Al substituting for Ru at the asymmetric 52.2° grain boundary (3 -4 0)/(2 -11 10) (Σ75) in CsCl-type RuAl, lowest arrangement found, 1.5 antisite atoms per nm² by r2SCAN + Landauer transport (remark: this method missed its lab check on pure metals' clean boundaries) -> resistance-area product 1.53 fΩ m², electron reflection coefficient R (mean), (3 -4 0) side incidence 67.5 %, electron reflection coefficient R (mean), (2 -11 10) side incidence 67.6 %, Landauer–Büttiker conductance per unit area 0.4412 ×10¹⁵ S/m²